r²SCAN+U+rVV10 run on V2O3F [Cmcm] finished: magnetic moment per atom = 0.5 μ_B/atom
DFT (r2SCAN) run on Zr2TiNi9 [P63/mmc] finished: crystallographic density Dx = 8.50 g/cm³, cohesive energy = 5.25 eV atom⁻¹, total density of states (TDOS) at EF = 0.262 per eV per atom
DFT (r2SCAN) run on CaCoIr2Si2 [Cmmm] finished: magnetic moment per atom = 0.0 μ_B/atom
DFT (r2SCAN) run on barium platinate [Pnma] finished: volume per atom = 15 Å³ per atom
DFT (r2SCAN) run on Zr2InN MAX phase finished: magnetic moment per atom = 0.0 μ_B/atom
r²SCAN+rVV10 run on Rb3CuO2 [P4_2/mnm] finished: formation enthalpy = -1.2 eV atom⁻¹
hybrid DFT (HSE06) run on AuMo3SeI5 [P-1] finished: theoretical direct gap Eg^dir = 2.27 eV
r²SCAN+rVV10 run on caesium lead iodide [R-3] finished: magnetic moment per atom = 0.0 μ_B/atom
DFT (r2SCAN) run on LaCoAl4 [Pmma] finished: bulk modulus K = 90 GPa
DFT (r2SCAN) run on TmCo3B2 [P6/mmm] (remark: 4f moments left out) finished: magnetic moment per atom = 0.0 μ_B/atom
r²SCAN+U+rVV10 run on alpha-vanadium oxysulfate [P4/n] finished: theoretical band gap after filling with lithium = 0.00 eV
DFT (PBE) run on Zr5B4Cl [P3m1] finished: crystallographic density Dx = 5.68 g/cm³, cohesive energy = 6.60 eV atom⁻¹, total density of states (TDOS) at EF = 0.42 per eV per atom
hybrid DFT (HSE06) run on tricalcium magnesium disilicate [P2_1/c] finished: theoretical bandgap energy = 6.8 eV
DFT (PBE) run on MnNbWO6 [P42nm] finished: formation enthalpy = -2.1 eV atom⁻¹
hybrid DFT (HSE06) run on RbCuSe [P6_3/mmc] finished: theoretical bandgap energy = 1.2 eV
r²SCAN+U run on Co2(PO4)Cl [C2/c] finished: formation enthalpy = -1.9 eV atom⁻¹